{"compound": "NbWS4", "space_group": "P-6m2", "system": "neutral S vacancy (next to 3 Nb), 24-atom cell, chemical potentials of the pure elements", "method": "optB88-vdW", "remark": "doubtful: it includes the strain energy of another functional's geometry", "formation energy [eV]": 2.8}
{"compound": "GaCCl", "space_group": "P-3m1", "system": "neutral H interstitial defect, 24-atom cell, chemical potentials of the pure elements", "method": "GGA-PBE", "remark": "doubtful: it includes the strain energy of another functional's geometry", "formation energy [eV]": 0.5}
{"compound": "zinc-blende BeSe", "space_group": "F-43m", "system": "neutral Li interstitial, 54-atom cell, Se-rich", "method": "r²SCAN+rVV10", "remark": "doubtful: it includes the strain energy of another functional's geometry", "formation energy [eV]": 1.6}
{"compound": "FeSi-type osmium monosilicide", "space_group": "P2_13", "system": "neutral Os vacancy, 32-atom simulation cell, Si-rich chemical potentials", "method": "PET-OMat-S (machine-learned potential)", "formation energy [eV]": -0.4}
{"compound": "Sn2Si3C2Ge3", "space_group": "Cm", "system": "neutral Ge-on-Sn antisite (4-fold site), 30-atom cell, chemical potentials of the pure elements", "method": "GGA-PBE", "remark": "doubtful: it includes the strain energy of another functional's geometry", "formation energy [eV]": -1.1}
{"compound": "TiAl3O6", "space_group": "R3", "system": "neutral Al vacancy (site 3 of 3), 40-atom cell, chemical potentials of the pure elements", "method": "GGA-PBE", "remark": "doubtful: it includes the strain energy of another functional's geometry", "formation energy [eV]": 0.5}
{"compound": "MnPdAs", "space_group": "P31m", "system": "neutral Mn-on-As antisite (next to 6 Mn and 3 Pd), 27-atom cell, chemical potentials of the pure elements", "method": "SevenNet-l3i5 (machine-learned potential)", "formation energy [eV]": 0.7}
{"compound": "NbSiC2", "space_group": "R3m", "system": "neutral Si vacancy, 28-atom cell, chemical potentials of the pure elements", "method": "SevenNet-l3i5 (machine-learned potential)", "formation energy [eV]": 4.2}
{"compound": "InGa2N3", "space_group": "P6_3mc", "system": "neutral N vacancy (next to 1 Ga and 3 In), 36-atom cell, chemical potentials of the pure elements", "method": "GGA-PBEsol", "formation energy [eV]": 1.5}
{"compound": "Pt4GeSi3", "space_group": "Pmc2_1", "system": "neutral Si self-interstitial, 32-atom cell, chemical potentials of the pure elements", "method": "LAK", "remark": "doubtful: it includes the strain energy of another functional's geometry", "formation energy [eV]": 4.6}
{"compound": "CaCuF4", "space_group": "I4/mcm", "system": "neutral H interstitial defect, 24-atom cell, chemical potentials of the pure elements", "method": "r²SCAN", "remark": "doubtful: it includes the strain energy of another functional's geometry", "formation energy [eV]": 0.5}
{"compound": "InGaAl4Sb6", "space_group": "P3m1", "system": "neutral In-on-Sb antisite (site 1 of 6), 36-atom cell, from the pure elements", "method": "r²SCAN", "remark": "doubtful: it includes the strain energy of another functional's geometry", "formation energy [eV]": 2.2}
{"compound": "manganese sulfide (MnS)", "space_group": "I-4m2", "system": "neutral N interstitial defect, 32-atom simulation cell, Mn-rich chemical potentials", "method": "r²SCAN", "formation energy [eV]": 2.0}
{"compound": "GST (Ge2Sb2Te5)", "space_group": "Cm", "system": "neutral Sb-on-Ge antisite (site 1 of 2), 36-atom cell, chemical potentials of the pure elements", "method": "GGA-PBEsol", "remark": "doubtful: it includes the strain energy of another functional's geometry", "formation energy [eV]": -0.1}
{"compound": "HfZrSi2O8", "space_group": "I-4m2", "system": "neutral Si vacancy (site 1 of 2), 36-atom cell, chemical potentials of the pure elements", "method": "r²SCAN", "remark": "doubtful: it includes the strain energy of another functional's geometry", "formation energy [eV]": 15.8}
{"compound": "Si2GeSn", "space_group": "R3m", "system": "neutral Ge-on-Sn antisite, 52-atom cell, chemical potentials of the pure elements", "method": "MACE-MPA-0 (machine-learned potential)", "formation energy [eV]": -0.2}